DFT results

MACE-MPA-0 (machine-learned potential) predicts that trigonal Ba$_2$SrZr$_2$SnO$_9$ (space group No. 156) has a volume per atom of 14.9 Å³/atom.